Simulation summary

tetragonal Cs₃Pt₂Hg₇ in I4/mmm
functional: r2SCAN+rVV10
Wulff shape elongation: 1
equilibrium crystal shape (ECS) flatness: 2.23
surface area fraction of the dominant form on the equilibrium crystal shape: 54 %
average surface energy of the equilibrium crystal shape: 0.32 J m⁻²
5 nm particle formation energy: -0.179 eV/atom

La2Pd6Zn in P-3m1
functional: r2SCAN
mass density: 9.57 g/cm3
formation energy with respect to competing phases: 19 meV atom⁻¹
E_coh: 4.57 eV/atom
density of states at the Fermi level: 0.26 per eV per atom

(100)-oriented monoclinic Cr₃Ni₇ surface in C2/m
functional: r2SCAN
surface energy per unit area: 2.4 J m⁻²

Cd12Zn4TeSe15 in R3m
functional: HSE06
computed band gap in the presence of spin-orbit coupling: 1.49 eV

(301)-oriented tetragonal MnAu₄ surface in I4/m
functional: r2SCAN
work function Φ: 4.7 eV

monoclinic KTlO in C2/m
functional: HSE06
computed direct gap E_g^dir: 2.51 eV
computed band gap in the presence of spin-orbit coupling: 1.86 eV

SrCaYBiO6 in P-1, (001) surface
functional: r2SCAN
remark: may be polar
surface energy per unit area: 1.2 J m⁻²

tetragonal YScSb in P4/nmm
functional: r2SCAN
volume per atom: 26 Å³/atom

tetragonal Ga₂TeSe₂ in I4₁md
functional: the study of doping limits (r2SCAN, against HSE06's band edges)
n-type doping limit below the CBM: 0.251 eV

LiCu2PSe4 in I-42m
functional: r2SCAN+rVV10
compression modulus: 57 GPa

rhombohedral Nb₆Ni₆Zn in R3̄m
functional: r2SCAN
highest magnetic moment on any atom: 0.30 Bohr magnetons
magnetisation μ_0M: 0.08 T
magnitude of the spin polarisation P at the Fermi energy: 6 %
min(E_non-FM) − E_FM: 6 meV per magnetic atom

orthorhombic Mg₂InPN₄ in Pmn2₁
functional: a calculation of effective masses (r2SCAN on HSE06's structure, without spin-orbit coupling)
electron DOS mass: 0.31 m_0
valence-band DOS effective mass: 4.07 m_0
average effective mass of holes: 2.00 m_0
minimum interband spacing to the next-higher band over near-edge electron states: 1.41 eV
lightest principal electron mass: 0.23 m_0
electron effective mass in the heaviest direction: 0.37 m_0

Ta4MoAs4 in I4/m, (210) surface
functional: PBEsol
work function Φ: 3.9 eV

CaPd2As in Pnma
functional: PBEsol
heat of formation: -0.8 eV/atom

rhombohedral Pd₂₀Sb₇ in R3̄
functional: RPBE
remark: −0.19 eV on another face
adsorption energy of atomic hydrogen at the GGA-RPBE level: -0.39 eV

monoclinic PtPbBi in P2/m
functional: r2SCAN
magnetic moment per atom: 0.0 μB per atom

monoclinic Fe₂VSe₃ in P2₁/m
functional: r2SCAN
mass density: 5.17 g/cm3
formation energy with respect to competing phases: 36 meV atom⁻¹
E_coh: 4.20 eV/atom

MgPdIn in F-43m
functional: r2SCAN+rVV10
volume per atom: 21 Å³/atom

(010)-oriented monoclinic Sc₃InS₆ surface in C2/c
functional: r2SCAN
surface energy per unit area: 0.3 J m⁻²

holmium orthoaluminate perovskite
functional: HSE06
remark: 4f levels left out
computed E_gap: 7.7 eV

orthorhombic La₂Ni₂Zn in Immm
functional: r2SCAN+rVV10
Wulff shape elongation: 1.11
equilibrium crystal shape (ECS) flatness: 1.052
surface area fraction of the dominant form on the equilibrium crystal shape: 25 %
average surface energy of the equilibrium crystal shape: 1.12 J m⁻²
5 nm particle formation energy: -0.138 eV/atom
Wulff crystal sphericity: 0.96

(101̄7)-oriented rhombohedral Sc₂MgO surface in R3̄m
functional: r2SCAN
surface energy per unit area: 1.2 J m⁻²

hexagonal AlS (aluminium monosulfide) in P6₃/mmc, (0001) surface
functional: r2SCAN+rVV10
ionization potential (IP): 6.2 eV

orthorhombic YAl₂ (yttrium dialuminide) in Cmmm
functional: r2SCAN
modulus of rigidity: 49 GPa
elastic modulus: 119 GPa